[PBE0-D3(BJ)//ωB97X-D3(BJ)] gas-phase dissociative ionization e⁻ + TeMe(SH) → TeMe + SH⁺ + 2 e⁻ (remark: not checked against measurements): Eth (thermochemical, 0 K) = 12.60 eV
[CCSD(T)//ωB97X-D3(BJ)] dissociative electron attachment to gas-phase Ba(OH)2 forming OH⁻ and Ba(OH) (remark: not checked against measurements): Eth (thermochemical, 0 K) = 2.73 eV
[PBE0-D3(BJ)//ωB97X-D3(BJ)] the gas-phase dissociative ionization e⁻ + Ru(CO)4(OH2) → Ru(CO)3(OH2) + CO⁺ + 2 e⁻ (remark: not checked against measurements): Eth (thermochemical, 0 K) = 15.14 eV
[PBE0-D3(BJ)//ωB97X-D3(BJ)] gas-phase dissociative ionization e⁻ + Hf(NMe2)(OH) → Hf(OH)⁺ + NMe2 + 2 e⁻ (remark: not checked against measurements): Eth (thermochemical, 0 K) = 10.23 eV
[B2GP-PLYP-D3(BJ)//ωB97X-D3(BJ)] the gas-phase dissociative electron attachment e⁻ + MoMe(CO)2 → Mo(CO)2 + CH3⁻ (remark: not checked against measurements; a ground state's spin is unsure): Eth (thermochemical, 0 K) = 2.61 eV
[ωB97M-V//ωB97X-D3(BJ)] gas-phase dissociative ionization e⁻ + Ir(EtCp)(cod) → Ir(EtCp) + cod⁺ + 2 e⁻, cod: 1,5-cyclooctadiene (remark: not checked against measurements): Eth (thermochemical, 0 K) = 13.74 eV
[ωB97M-V//ωB97X-D3(BJ)] gas-phase dissociative ionization e⁻ + InEt2(hmds) → InEt(hmds) + C2H5⁺ + 2 e⁻, hmds: bis(trimethylsilyl)amido (remark: not checked against measurements): Eth (thermochemical, 0 K) = 10.51 eV
[PBE0-D3(BJ)//ωB97X-D3(BJ)] the gas-phase dissociative electron attachment e⁻ + ZnClBr → ZnBr⁻ + Cl (remark: not checked against measurements): Eth (thermochemical, 0 K) = 2.15 eV
[CCSD(T)//ωB97X-D3(BJ)] gas-phase dissociative electron attachment e⁻ + MoCl2(NCMe) → MoCl(NCMe) + Cl⁻, NCMe: acetonitrile (remark: not checked against measurements; some of this molecule's thresholds have a large triples correction; a ground state's spin is unsure): Eth (thermochemical, 0 K) = 0.70 eV
[r2SCAN-D4//ωB97X-D3(BJ)] the gas-phase dissociative ionization e⁻ + SiCl3(NiPr2) → SiCl2(NiPr2) + Cl⁺ + 2 e⁻ (remark: not checked against measurements): Eth (thermochemical, 0 K) = 17.64 eV
[CCSD(T)//ωB97X-D3(BJ)] the gas-phase dissociative ionization e⁻ + AsO2(OH) → AsO2 + OH⁺ + 2 e⁻ (remark: not checked against measurements): Eth (thermochemical, 0 K) = 16.20 eV
[r2SCAN-D4//ωB97X-D3(BJ)] gas-phase dissociative ionization e⁻ + EtCOMe → CH3CHC(O)CH3⁺ (rearranged) + H + 2 e⁻, parent molecule: 2-butanone: Eth (thermochemical, 0 K) = 10.66 eV
[r2SCAN-D4//ωB97X-D3(BJ)] gas-phase ion-pair formation e⁻ + AsH(iPr) → As(iPr)⁺ + H⁻ + e⁻ (remark: not checked against measurements): Eth (thermochemical, 0 K) = 10.12 eV
[r2SCAN-D4//ωB97X-D3(BJ)] dissociative electron ionisation of an isolated CHClBrI molecule into CHClBr⁺, atomic iodine and 2 outgoing electrons: Eth (thermochemical, 0 K) = 9.94 eV
[ωB97M-V//ωB97X-D3(BJ)] gas-phase dissociative ionization e⁻ + Mo(EtCp)(CO)2(NO) → Mo(CO)2(NO)⁺ + EtCp + 2 e⁻ (remark: not checked against measurements): Eth (thermochemical, 0 K) = 11.69 eV
[r2SCAN-D4//ωB97X-D3(BJ)] gas-phase dissociative electron attachment e⁻ + WCp2H → WCp2⁻ + H (remark: not checked against measurements): Eth (thermochemical, 0 K) = 2.68 eV
[PBE0-D3(BJ)//ωB97X-D3(BJ)] gas-phase ion-pair formation e⁻ + SnMe3(OAc) → SnMe2(OAc)⁺ + CH3⁻ + e⁻ (remark: not checked against measurements): Eth (thermochemical, 0 K) = 8.79 eV
[r2SCAN-D4//ωB97X-D3(BJ)] reaction CoH(CO)4(g) + e⁻ → CoH(CO)3(g) + CO⁺(g) + 2e⁻ (remark: not checked against measurements): Eth (thermochemical, 0 K) = 15.70 eV
[CCSD(T)//ωB97X-D3(BJ)] gas-phase dissociative electron attachment e⁻ + IrMeCl → IrMe⁻ + Cl (remark: not checked against measurements; a ground state's spin is unsure): Eth (thermochemical, 0 K) = 2.06 eV
[r2SCAN-D4//ωB97X-D3(BJ)] gas-phase dissociative ionization e⁻ + GaCl(OMe) → GaCl⁺ + OCH3 + 2 e⁻ (remark: not checked against measurements): Eth (thermochemical, 0 K) = 11.34 eV
[B2GP-PLYP-D3(BJ)//ωB97X-D3(BJ)] gas-phase dissociative electron attachment e⁻ + nBuOH → CH3CH2CH2CHOH⁻ + H, parent molecule: 1-butanol (remark: not checked against measurements): Eth (thermochemical, 0 K) = 4.12 eV
[ωB97M-V//ωB97X-D3(BJ)] gas-phase dissociative electron attachment e⁻ + CF3COMe → CF3C(O)CH2⁻ + H, parent molecule: 1,1,1-trifluoroacetone (remark: not checked against measurements): Eth (thermochemical, 0 K) = 1.51 eV
[B2GP-PLYP-D3(BJ)//ωB97X-D3(BJ)] reaction Au(N2)(g) + e⁻ → Au⁺(g) + N2(g) + 2e⁻ (remark: not checked against measurements): Eth (thermochemical, 0 K) = 9.28 eV
[B2GP-PLYP-D3(BJ)//ωB97X-D3(BJ)] dissociative electron ionisation of an isolated CoOF2 molecule into CoF2⁺, atomic oxygen and 2 outgoing electrons (remark: not checked against measurements): Eth (thermochemical, 0 K) = 13.75 eV